Within vdW-DF, CsLaSn2O6 (P4/mmm, no. 123) (remark: doubtful) is found to have a hole eff. mass (directional harmonic avg.) of 1.155 m0.
Within DFT (PBEsol), a sheet of Sb4SSeTe4 (+2% uniaxial strain along a shortest lattice vector) is found to have a hole eff. mass (directional harmonic avg.) of 0.291 m0, a strain energy of 2.028 meV atom⁻¹ and an in-plane uniaxial stress (+ tensile, − compressive) of 1.100 N/m.
Ge3Si3N8 (R3) (+1.5% uniaxial strain along [0001]) was studied in r2SCAN meta-GGA (remark: doubtful), where its hole eff. mass (directional harmonic avg.) equals 1.332 m0.
Within r²SCAN+D4, C2H4N2S2 (P21/c, no. 14) (remark: doubtful) is found to have a hole eff. mass (directional harmonic avg.) of 1.694 m0.
CCl2F3I (Cmce, no. 64) (-2.4% [001] uniaxial strain) was studied in r²SCAN+D3(BJ), where its hole eff. mass (directional harmonic avg.) equals 1.419 m0, its strain energy equals 0.268 meV atom⁻¹ and its uniaxial tensile stress (negative in compression) equals -0.149 GPa.
A sheet of Hf2S3Se was studied in r2SCAN meta-GGA, where its hole eff. mass (directional harmonic avg.) equals 0.243 m0.
Within DFT (PBEsol), Rb3SbO4 (Imm2, no. 44) (with the lattice vectors of Cs3SbO4) is found to have a hole eff. mass (directional harmonic avg.) of 3.959 m0.
Within DFT (PBEsol), GaAlBAs2P (P1, no. 1) (P1 ordered phase, 56% dissimilar pairs) (remark: doubtful: it relaxed to a cell whose proportions differ from the given one's by over 8%) is found to have a hole eff. mass (directional harmonic avg.) of 0.225 m0 and a configurational energy (C2 ordering taken as zero) of -0.231 meV atom⁻¹.
C10Cl4N4S4 (P21/c) was studied in rVV10 (remark: doubtful), where its hole eff. mass (directional harmonic avg.) equals 8.399 m0.
Within PBEsol+D3, Ca4Zn2As2BiSb (Cm, no. 8) is found to have a hole eff. mass (directional harmonic avg.) of 0.226 m0.
MgCd2Zn3S6 (P3m1, no. 156) (-1% (11-20) biaxial strain) was studied in DFT (PBEsol), where its hole eff. mass (directional harmonic avg.) equals 0.534 m0, its strain energy equals 1.723 meV atom⁻¹ and its avg. in-plane stress (+ = tension) equals -1.138 GPa.
Sr2PdH4 (I4/mmm) was studied in vdW-DF-cx, where its hole eff. mass (directional harmonic avg.) equals 1.094 m0.
Within DFT-LDA, C8H9FN2O3 (P-1, no. 2) (remark: doubtful) is found to have a hole eff. mass (directional harmonic avg.) of 2.909 m0.
Within r2SCAN meta-GGA, CaGa4O7 (C2/c) (+2.4% uniaxial strain along [100], other dimensions held) (remark: doubtful) is found to have a hole eff. mass (directional harmonic avg.) of 1.808 m0.
Within HLE16, NiSeBr (C2/m, no. 12) (remark: doubtful: the gap is so narrow that the bands may be inverted) is found to have a hole eff. mass (directional harmonic avg.) of 0.641 m0.
Within r2SCAN meta-GGA, LiYbS2 (R-3m, no. 166) (remark: 4f levels left out) is found to have a hole eff. mass (directional harmonic avg.) of 0.859 m0.
Within DFT (PBEsol), YHfTaO6 (P-31c) (remark: doubtful) is found to have a hole eff. mass (directional harmonic avg.) of 1.945 m0.
TiSnPt2S8 (C2/m) (+1.6% uniaxial strain along [001], other dimensions held) was studied in r2SCAN meta-GGA (remark: doubtful), where its hole eff. mass (directional harmonic avg.) equals 0.856 m0.
Within r2SCAN meta-GGA, SnMgSe2 (Pmc21, no. 26) (remark: doubtful) is found to have a hole eff. mass (directional harmonic avg.) of 0.856 m0.
Within r²SCAN+rVV10, CrSiO3 (Pmma) (on the lattice of ZnSiO3) is found to have a hole eff. mass (directional harmonic avg.) of 2.134 m0 and a largest on-site spin moment of 3.688 μB.
Within TASK, SiSe2 (P-3m1) (+0.75% biaxial strain in the (0001) plane) is found to have a hole eff. mass (directional harmonic avg.) of 0.397 m0.
La2STeH2 (P-3m1, no. 164) (+1% [1-100] uniaxial strain) was studied in MVS, where its hole eff. mass (directional harmonic avg.) equals 0.759 m0.
KIBr6 (P-1, no. 2) was studied in DFT (PBEsol) (remark: doubtful), where its hole eff. mass (directional harmonic avg.) equals 1.177 m0.
Within DFT (PBEsol), Zn2HgS2Te (I-4m2) (at 6 GPa) is found to have a hole eff. mass (directional harmonic avg.) of 0.172 m0.